| Crystal | Space group | Case | Theory | Remark | Result |
|---|---|---|---|---|---|
| BaFeRhP2(100) surface | I-4m2, #119 | t_film = 3.8 Å | PBEsol | - | surface formation energy 1.40 J/m2 |
| CaNi2Ga2(100) surface | P4/nmm, #129 | t_film = 4.1 Å | r2SCAN | - | average nearest-neighbour interatomic distance 2.441 angstrom; geometric slab thickness excluding atomic radii 2.948 angstrom; shortest nearest-neighbor distance 2.356 angstrom |
| Sn2Ge3SeTe4 | Cm | neutral Te-on-Ge antisite (site 2 of 3), 30-atom cell, from the pure elements | HSE06 | doubtful: it includes the strain energy of another functional's geometry | energy of formation 1.31 eV |
| V3Ru4Zn(11-20) surface | R-3m, #166 | t_film = 4.2 Å | HSE06 | - | calculated bandgap energy 0.00 eV |